First-principles data

RuReO4 (P-421m) was studied in DFT (r2SCAN), where its density equals 9.12 g/cm³, its energy above competing phases equals 78 meV/atom, its cohesive energy equals 5.60 eV/atom and its states at Fermi level equals 0.32 per eV per atom. VSbO4 (I41md) was studied in r2SCANh, where its volume equals 10.9 Å³/atom. hexagonal GdBrF (P63mc) was studied in r2SCAN+rVV10, where its density equals 6.54 g/cm³, its energy above competing phases equals 212 meV/atom and its cohesive energy equals 4.98 eV/atom. monoclinic Ru2VO6 (C2/m) was studied in r2SCAN+U, where its largest atomic moment equals 0.88 μB, its magnetisation equals 0.13 T and its size of the spin polarisation at Fermi level equals 95 %. TiO2(CO2) (C2) was studied in r2SCAN+rVV10, where its density equals 2.65 g/cm³, its energy above competing phases equals 36 meV/atom and its cohesive energy equals 6.35 eV/atom. monoclinic Nb3V2Ge (C2/m) was studied in DFT (r2SCAN), where its volume equals 15.9 Å³/atom. Within r2SCAN+rVV10, orthorhombic NiFe2Se3 (Cmme) is found to have a formation energy of -0.35 eV/atom. Within DFT (r2SCAN), monoclinic LaAg (P21/m) (ISPIN = 1) is found to have a density of 7.17 g/cm³, a cohesive energy of 3.66 eV/atom and a states at Fermi level of 0.715 per eV per atom. Within DFT (r2SCAN), orthorhombic Ca2Pd2O5 (Pnma) is found to have a net magnetic moment of 0.00 μB/atom. MgTe (P63/mmc) was studied in hybrid DFT (HSE06), where its theoretical least direct gap equals 2.18 eV. Experiment gives MgTe (zincblende, F-43m) a band gap of 3.4 eV (direct, low temperature). Within r2SCAN+rVV10, Ti2Nb7WSe16 (P-6m2) is found to have a shear modulus of 55 GPa and a Young's modulus of 134 GPa. The (001) facet of tetragonal LaMnSbTe (P4/nmm) was studied in r2SCAN+rVV10, where its surface energy equals 0.47 J/m2. orthorhombic NdTiTe3 (Pnma) (ISPIN = 1) was studied in r2SCAN+rVV10 (remark: 4f levels left out), where its theoretical band gap equals 0.00 eV. hexagonal La3ScGe3 (P-62m) was studied in DFT (r2SCAN), where its theoretical band gap equals 0.00 eV. monoclinic BaCuB2O5 (C2) was studied in r2SCAN+U, where its theoretical least direct gap equals 2.59 eV. Within r2SCAN+rVV10, NpPd2Sb (P63/mmc) is found to have a formation energy of -0.73 eV/atom.